Calculated properties

| formula | symmetry | system | method | remark | result | measured |
|---|---|---|---|---|---|---|
| bare Cu(111) | - | reaction HfCp(NMe2)3 → Hf(C5H5)(NMe2)2* + NMe2* (HfCp(NMe2)3 = (cyclopentadienyl)tris(dimethylamido)hafnium) at a full inhibitor layer of pyrrole (bound by pyrrole → C4H4N* + ½ H2; 4.0 per nm²), less one molecule per cell,, 1.48 nm² cell | optB88-vdW//r2SCAN+rVV10 | not checked against measurements; a surface atom is drawn up, over an unknown barrier; the inhibitors move aside, over an unknown barrier | reaction energy from the separated reactants to the adsorbed products -0.73 eV | - |
| clean Si(001)-2×1, strained by −1.5% in its plane | - | neutral Sb atom on Si's site, 2.29 nm² cell | HSE06-D3(BJ)//r2SCAN+rVV10 | r2SCAN+rVV10 missed its lab check; its electronic state is in doubt; may include the trapping of the dopant's carrier | segregation energy from layer 9 to layer 6, negative if favorable -0.14 eV | - |
| CC(C)O adsorbed on Mo(110) | - | - | rev-vdW-DF2 | some starts fell apart, so it may be short-lived | Bader charge on the adsorbate (net) -2.26 e; change in work function due to adsorption of one adsorbate per 1.12 nm² 0.22 eV; upper end of the adsorbate's harmonic vibrational spectrum 1124 1/cm | - |
| Si2Zr (110) surface | Cmcm, No. 63 | outer planes as cut: Zr/Si/Si/Si at depths of 0.0/0.5/1.2/1.6 Å, axes: 3.7 × 14.8 × 3.7 Å | rev-vdW-DF2 | not checked against measurements | E_vac − EF 3.47 eV | Si2Zr (Cmcm): work function 3.95 eV |
| single Ir adatom at an Bi-substituted A-type step of Ir(111), with every second edge atom replaced by Bi | - | - | r2SCAN+rVV10 | the adatom is metastable, as it's lower once it enters or rearranges the surface; the added element's arrangement is assumed | total-energy difference, adatom at the base of the step minus adatom on the terrace -1.234 eV | - |
| the gas-phase dissociative ionization e⁻ + Co(EtCp)2 → Co(EtCp)⁺ + EtCp + 2 e⁻ | - | - | ωB97M-V//ωB97X-D3(BJ) | not checked against measurements | thermochemical threshold at 0 K 10.15 eV | - |
| HfCp2Me2 adsorbed on amorphous SiO2 with 4.1 OH per nm² | - | 0.69 intact molecules per nm² | ωB97M-V//r2SCAN+rVV10 | the same calculation in r2SCAN+rVV10 missed its lab check; one small patch, and a learned potential made the glass; the surface is metastable, as it has a lower form | ΔE_ads (negative means binding) -1.26 eV | - |
| underdense amorphous InGaZnO4 of density 4.75 g/cm³ | - | O atom (bonded to 1 In and 2 Ga; to 1 In, 1 Ga and 1 Zn without the defect; 2.60 Å from the defect) at an O vacancy (charge +2; the missing O was bonded to 1 In, 1 Ga and 1 Zn; nearest metals Ga at 2.1 Å, In at 2.5 Å, Zn at 2.5 Å, In at 3.3 Å and Ga at 3.4 Å) | LAK on r2SCAN geometries | such values missed their lab check; a learned potential made the glass | nuclear quadrupole coupling constant C_Q of ¹⁷O 4.49 MHz | - |
| one Al atom on free-standing monolayer GaSe with one Se vacancy in the upper face | - | - | RPBE on r2SCAN+rVV10 geometries | the same calculation in r2SCAN+rVV10 missed its lab check; may not be converged | energy at the top of the pass-through barrier, relative to the atom far from the sheet -0.21 eV; relative energy of the pass-through transition state (zero: adatom on pristine sheet) 0.36 eV | - |
| cleavage of the TaCl2–OH bond in gas-phase TaCl2(OH) | - | - | ωB97M-V//ωB97X-D3(BJ) | not checked against measurements; a ground state's spin is unsure; spin-contaminated | D_0 5.56 eV | - |
| gas-phase reaction cyclo[C(CH2CH3)(SiI3)CHCHCHCH] → cyclo[CHCHCHCHCI(CH2CH3)] + SiI2 | - | - | ωB97M-V//PBE0-D3(BJ) | not checked against measurements | molar enthalpy of reaction at 298 K 271.9 kJ/mol | - |
| clean Ta(110) single-crystal surface | - | ordered monolayer of the thiol C2H6S (R-SH → RS* + ½ H2, R = ethyl), 3.72 molecules/nm², 2 per cell | optB88-vdW on rev-vdW-DF2 geometries | not checked against measurements | SAM formation energy per molecule vs the unfunctionalized surface and gas-phase precursor (negative if exothermic) -2.92 eV | - |
| Ge(100)-(2×1), with one OH and one H on each dimer, and every OH on the same side of the row | - | band of the Ge-O stretch of O bonded to Ge and Si (mixed with the Si-O stretch of O bonded to Ge and Si; one mode per cell) at the reacting site after the step O-H* + SiMe3(NMe2) → O-SiMe3* + HNMe2, 1.3 nm² cell | r2SCAN+rVV10 | the product may have lower forms | harmonic vibrational frequency 504 1/cm; harmonic wavenumber after deuteration (H → D) 475 1/cm | - |
| gas-phase dissociative ionization e⁻ + HfCl3(StBu) → HfCl3⁺ + StBu + 2 e⁻ | - | - | r2SCAN-D4//ωB97X-D3(BJ) | not checked against measurements | thermochemical threshold at 0 K 11.68 eV | - |
| clean (110) facet of W | - | reaction HfCp(OMe)3 → Hf(C5H5)(OMe)2* + OMe* (HfCp(OMe)3 = (cyclopentadienyl)trimethoxohafnium) at a full inhibitor layer of bis(dimethylamino)dimethylsilane (bound by SiMe2(NMe2)2 → SiC4H12N* + C2H6N*; 1.3 per nm²), in-plane cell area 1.48 nm², pressure of the gas 10 Pa | transition-state theory on optB88-vdW//r2SCAN+rVV10 | not checked against measurements; a spectator ligand has slipped on or left its metal; an unconfirmed saddle; the inhibitors move aside, over an unknown barrier; the product can fall back, so it assumes a further step that takes 1 s; with estimated vibrations | log10 of the net turnover frequency in s⁻¹ at 150 °C, neglecting competing reactions -33.2; log10 of the net turnover frequency in s⁻¹ at 250 °C, neglecting competing reactions -30.5; log10 of the net turnover frequency in s⁻¹ at 350 °C, neglecting competing reactions -28.7 | - |
| reaction MoO(OH)Br2* + H* → MoOBr2* + H2O* on Si-terminated Mo3Si(110) | - | - | rev-vdW-DF2 | - | Mo-O bond length in the transition state (breaking bond) 2.30 angstrom; dTS(O-H), forming bond 1.38 angstrom; modulus of the imaginary harmonic frequency of the transition structure on a rigid slab 1173 1/cm; net charge on the adsorbate at the saddle point (Bader partitioning) -1.49 e; zero-point vibrational energy correction to the forward reaction barrier -0.11 eV | - |
| organosilicate glass (SiCOH) with CH2 as a quarter of its bridges (modelled as Si32C16O48H32) | - | reaction Si-O + HCl → Si-Cl + H-O of one molecule with one Si-O bond, at one 1.63 Å bond picked for a low transition state, with the attacked Si bonded to 2 O and 2 C, and the leaving O to 2 Si at an angle of 134° to the bond | PBE0-D3(BJ) on r2SCAN+rVV10 geometries | barely checked against measurements; the glass is a bond-switching model; probably about 0.2 eV too low, to judge by coupled cluster on molecules; the attacked bond doesn't fully break | TS energy (relative to the isolated molecule and bare glass) 0.83 eV; activation energy relative to the molecule's lowest-energy state next to the bond 1.30 eV | - |
| SiH3 adsorbate on a fluorinated m-HfO2(-111) slab, 18.3 F atoms/nm² | - | 0.76 intact molecules per nm² | r2SCAN+rVV10 | not checked against measurements; the surface is metastable, as it has a lower form; a bond of the surface opens | ΔE_ads (negative means binding) -0.92 eV | - |
| sinoite (N2OSi2) | - | Si-site Cu (CuSi), lowest-energy configuration for each charge state | DD-r2SCAN | not checked against measurements | lowest principal value of the elastic dipole tensor for q = -3, EF = E_VBM (positive = expansive) 10.6 eV; intermediate principal value of the force dipole tensor (elastic dipole, positive for dilation of the crystal) in the -3 charge state, EF at the valence band top 16.4 eV; largest elastic dipole eigenvalue at charge -3, Fermi energy at the valence-band maximum (positive if the lattice expands) 22.0 eV | - |
| gas-phase dissociative electron attachment e⁻ + C5Me5H → C9H13 (SMILES CC1=C(C)C(C)=C(C)[CH]1) + CH3⁻ | - | parent molecule: pentamethylcyclopentadiene | r2SCAN-D4//ωB97X-D3(BJ) | not checked against measurements | thermochemical threshold at 0 K 2.61 eV | - |
| ε-Au3In | - | at the r2SCAN equilibrium geometry, lattice constants ordered a < c < b | HSE06 + Boltzmann transport with a constant mean free path | not checked against measurements | transverse orbital magnetoresistance Δρ/ρ at Bλ = 100 T nm (averaged over three axes) 3.0 %; transverse orbital magnetoresistance Δρ/ρ at Bλ = 1000 T nm (averaged over three axes) 51 %; orbital contribution to the longitudinal magnetoresistance at Bλ = 100 T nm, averaged over x, y and z 1.4 %; orbital contribution to the longitudinal magnetoresistance at Bλ = 1000 T nm, averaged over x, y and z 22 % | - |
| *SiClF2 → *SiClF + *F on t-MoSi2(112) (tetragonal phase, Si-terminated) | - | - | rev-vdW-DF2 | this method missed its lab check; the saddle has no imaginary mode on a rigid slab | barrier height from the adsorbed reactant to the transition state 0.39 eV | - |
| gaseous 1,3-C4F6⁻ | - | doublet, anion of: hexafluoro-1,3-butadiene | ωB97X-D3(BJ) | - | minimum Hirshfeld atomic spin population ρs(C) 0.02; maximum Hirshfeld atomic spin population for C 0.36 | - |
| Si0.5Ge0.5(100)-(2×1):H (one H per dimer atom) | - | etch step (*Si)Si(OH)3 + H2O(g) → *SiH + Si(OH)4(g) (H2O breaking the last Si-Si back bond; once the site has reacted with 2 H2O), starting coordination of the Si site: 3 O at 1.63, 1.64, 1.65 Å + 1 Si at 2.36 Å, scissile bond 2.36 Å, A_cell = 1.22 nm² | HSE06-D3(BJ)//r2SCAN+rVV10 with a ωB97M-V cluster correction | not checked against measurements; may include the relief of strain in an etched pit; one random arrangement of the alloy | overall reaction energy (isolated reactants to isolated products) -1.14 eV; final-state energy relative to the separated reactants (products still adsorbed) -1.63 eV; energy required to desorb the volatile reaction product 0.49 eV | - |